Relaxed structures from a DFT study of these cases:
- solid Pr(diglyme)(hfac)3; molecular crystal, an ordered model of a disordered crystal
- gaseous Pr(diglyme)(hfac)3; an ordered model of a disordered crystal

They can include metastable forms, forms that only their symmetry keeps from distorting, and reference structures, such as a clean host or a free molecule. Many lattices were held, and may come from another functional.

The crystal (PrC21H17O9F18), relaxed in rev-vdW-DF2 with the lattice free:
{"group": "P2_1/c", "cell": {"a": 9.894, "b": 15.43, "c": 20.312, "beta": 103.34}, "sites": [["C", "4e", 0.001, 0.6687, 0.7996], ["C", "4e", 0.0665, 0.5333, 0.391], ["C", "4e", 0.0675, 0.182, 0.6401], ["C", "4e", 0.1373, 0.6373, 0.8125], ["C", "4e", 0.1389, 0.5156, 0.5791], ["C", "4e", 0.1788, 0.6451, 0.1578], ["C", "4e", 0.2007, 0.7281, 0.0572], ["C", "4e", 0.2049, 0.6246, 0.7597], ["C", "4e", 0.2183, 0.5132, 0.4005], ["C", "4e", 0.2359, 0.5695, 0.2059], ["C", "4e", 0.2379, 0.1489, 0.4854], ["C", "4e", 0.2404, 0.6599, 0.103], ["C", "4e", 0.2563, 0.0498, 0.4932], ["C", "4e", 0.2885, 0.7422, 0.0044], ["C", "4e", 0.314, 0.2076, 0.0295], ["C", "4e", 0.3142, 0.18, 0.3231], ["C", "4e", 0.3281, 0.2021, 0.5314], ["C", "4e", 0.3597, 0.5982, 0.7791], ["C", "4e", 0.3746, 0.0893, 0.8701], ["C", "4e", 0.3804, 0.1717, 0.8313], ["C", "4e", 0.4126, 0.1562, 0.0863], ["F", "4e", 0.0022, 0.6439, 0.9182], ["F", "4e", 0.0771, 0.2312, 0.1274], ["F", "4e", 0.1305, 0.5186, 0.2166], ["F", "4e", 0.1457, 0.0133, 0.5119], ["F", "4e", 0.1993, 0.15, 0.6546], ["F", "4e", 0.2131, 0.7229, 0.4462], ["F", "4e", 0.2646, 0.0134, 0.433], ["F", "4e", 0.304, 0.6016, 0.2677], ["F", "4e", 0.3272, 0.5178, 0.1837], ["F", "4e", 0.3493, 0.6687, 0.9882], ["F", "4e", 0.3549, 0.1445, 0.1406], ["F", "4e", 0.3731, 0.0261, 0.5398], ["F", "4e", 0.3902, 0.54, 0.7341], ["F", "4e", 0.3936, 0.6998, 0.5299], ["F", "4e", 0.4002, 0.5629, 0.8417], ["F", "4e", 0.4389, 0.0756, 0.0641], ["F", "4e", 0.4409, 0.6698, 0.7777], ["F", "4e", 0.4627, 0.6959, 0.3906], ["H", "4e", 0.0167, 0.5451, 0.337], ["H", "4e", 0.0539, 0.5918, 0.4203], ["H", "4e", 0.1315, 0.0381, 0.0427], ["H", "4e", 0.1842, 0.5732, 0.561], ["H", "4e", 0.1915, 0.6224, 0.8642], ["H", "4e", 0.2022, 0.0035, 0.1289], ["H", "4e", 0.2494, 0.133, 0.3422], ["H", "4e", 0.2683, 0.5031, 0.4545], ["H", "4e", 0.2703, 0.5669, 0.3804], ["H", "4e", 0.2755, 0.1887, 0.2681], ["H", "4e", 0.322, 0.6162, 0.0956], ["H", "4e", 0.3329, 0.1629, 0.777], ["H", "4e", 0.4085, 0.1725, 0.5706], ["H", "4e", 0.423, 0.1573, 0.3341], ["H", "4e", 0.4242, 0.097, 0.9243], ["H", "4e", 0.4283, 0.0374, 0.8487], ["H", "4e", 0.49, 0.1913, 0.8374], ["O", "4e", 0.0004, 0.5392, 0.5847], ["O", "4e", 0.0763, 0.19, 0.7567], ["O", "4e", 0.0834, 0.6871, 0.175], ["O", "4e", 0.1059, 0.7162, 0.555], ["O", "4e", 0.1396, 0.1713, 0.4367], ["O", "4e", 0.1565, 0.6344, 0.697], ["O", "4e", 0.228, 0.1619, 0.9881], ["O", "4e", 0.2308, 0.0654, 0.8636], ["O", "4e", 0.3064, 0.239, 0.8578], ["Pr", "4e", 0.0642, 0.1912, 0.8767]]}

A free molecule (21 C, 18 F, 17 H, 9 O and 1 Pr atoms), relaxed in rev-vdW-DF2:
66
pbc="F F F"
H 2.963 1.885 -3.497
H -1.998 -2.43 3.926
H 2.659 2.52 2.953
H 1.732 -2.708 0.693
H 2.073 -2.918 -1.064
H 1.308 -4.258 -0.12
H -1.941 2.947 0.416
H -3.494 3.044 -0.495
H -1.916 3.331 -1.339
H -0.522 -4.224 -1.704
H 0.168 -2.808 -2.583
H -2.272 1.315 -2.885
H -3.909 1.454 -2.156
H -2.323 -2.959 -2.826
H -2.506 -2.859 -1.035
H -3.724 -0.848 -1.224
H -3.568 -0.833 -3.024
F 2.188 -1.563 -4.534
F 3.832 -0.109 -4.425
F 3.646 -1.673 -2.894
F 2.495 4.189 -3.202
F 1.789 4.412 -1.134
F 0.348 4.421 -2.795
F 1.629 -2.955 3.664
F 0.016 -2.69 5.132
F 1.319 -0.997 4.618
F -4.267 -2.68 3.28
F -4.767 -0.889 2.111
F -4.359 -2.79 1.087
F 4.783 1.747 2.3
F 4.712 1.369 0.136
F 4.529 -0.302 1.552
F 1.024 3.764 4.095
F -0.628 4.165 2.705
F -0.782 2.516 4.151
O 1.186 -0.585 -2.127
O 0.353 2.008 -1.424
O 0.377 -1.115 1.987
O -2.231 -1.029 0.906
O 2.1 0.452 0.399
O -0.24 1.679 1.534
C 2.183 1.465 -2.868
C -1.614 -1.938 3.036
C 2.034 1.991 2.239
C 2.023 0.075 -2.808
C 1.314 2.324 -2.18
C -0.241 -1.665 2.94
C -2.494 -1.612 1.997
C 2.647 1.14 1.305
C 0.65 2.198 2.273
O 0.072 -2.621 -0.51
O -2.331 1.344 -0.799
O -1.796 -1.132 -1.962
C 2.94 -0.809 -3.678
C 1.501 3.847 -2.339
C 0.678 -2.083 4.108
C -3.981 -1.999 2.14
C 4.183 0.996 1.336
C 0.076 3.172 3.321
C 1.384 -3.165 -0.241
C -2.43 2.764 -0.546
C -0.476 -3.12 -1.742
C -2.919 0.973 -2.054
C -1.872 -2.572 -1.894
C -3.098 -0.523 -2.073
Pr -0.218 -0.047 -0.161

A free molecule (21 C, 18 F, 17 H, 9 O and 1 Pr atoms), relaxed in rev-vdW-DF2:
66
pbc="F F F"
H 1.838 -3.362 -3.177
H -0.685 3.802 3.14
H 1.272 3.229 -3.166
H 2.973 -0.463 3.352
H 2.743 0.485 1.839
H 3.116 -1.275 1.742
H -3.023 0.675 -1.729
H -4.47 -0.291 -1.257
H -3.163 -1.035 -2.268
H 1.28 -2.081 3.924
H 1.298 -2.821 2.28
H -2.662 -2.779 -0.453
H -4.191 -2.085 0.189
H -0.909 -3.113 3.441
H -1.075 -1.322 3.574
H -3.024 -1.362 2.269
H -2.931 -3.15 2.023
F 4.119 -2.707 -0.377
F 2.896 -4.445 0.184
F 3.618 -4.228 -1.88
F 0.301 -3.094 -4.962
F -0.507 -1.061 -4.767
F -1.705 -2.786 -4.118
F 2.828 3.514 2.169
F 1.256 5.007 2.531
F 1.79 4.454 0.473
F -2.655 3.176 4.302
F -3.851 1.931 2.945
F -2.623 0.987 4.504
F 3.454 2.479 -3.64
F 3.461 0.286 -3.499
F 4.203 1.499 -1.822
F -2.446 3.202 -2.917
F -1.571 4.405 -1.298
F -0.712 4.488 -3.319
O 1.395 -2.119 -0.112
O -0.591 -1.416 -1.979
O 0.928 1.853 0.966
O -1.5 0.79 1.962
O 1.652 0.434 -1.389
O -0.932 1.648 -1.224
C 1.328 -2.78 -2.415
C -0.545 2.913 2.532
C 0.945 2.442 -2.493
C 1.851 -2.738 -1.117
C 0.127 -2.131 -2.734
C 0.595 2.809 1.721
C -1.485 1.877 2.607
C 1.842 1.415 -2.16
C -0.363 2.477 -1.998
O 1.174 -0.741 2.33
O -2.695 -0.702 -0.249
O -1.175 -2.09 1.64
C 3.132 -3.542 -0.813
C -0.438 -2.279 -4.162
C 1.617 3.966 1.731
C -2.659 2.014 3.599
C 3.251 1.433 -2.792
C -1.27 3.657 -2.399
C 2.597 -0.491 2.316
C -3.387 -0.322 -1.459
C 0.86 -2.021 2.903
C -3.089 -2.002 0.211
C -0.64 -2.145 2.98
C -2.615 -2.166 1.631
Pr -0.152 -0.2 0.132
